Calculated properties

heavily doped SiGe (F-43m) with 0.926% substitution of Ge by In ([In] = 2.2×10²⁰ cm⁻³), ordered alloy, periodic array of neutral dopants, at the undoped r2SCAN lattice, no spin-orbit coupling by r2SCAN (remark: not checked against measurements) → hole Fermi energy measured down from the top of the valence band 0.127 eV, εc − εF 0.855 eV
bare TiN(100) versus amorphous SiO2 with 4.1 OH per nm², initial uptake of WF6 after the inhibitor aniline (100 Pa; a layer with a one-molecule gap in each cell wherever it stays), precursor at 10 Pa by transition-state theory on rev-vdW-DF2//r²SCAN+rVV10 (no better than guessing on published processes) (remark: this method missed its lab check on sticking probabilities; first steps on ideal surfaces, not a film's selectivity; one patch of a glass that a learned potential made; the slab has a lower form; this approach missed its lab check on selectivity; uptake on TiN(100) is rough) → log₁₀ of the uptake-rate ratio of TiN(100) to SiO2 at 250 °C 5.2, log₁₀ of the uptake-rate ratio of TiN(100) to SiO2 at 400 °C 4.4, log₁₀ of the uptake-rate ratio of TiN(100) to SiO2 at 550 °C 3.9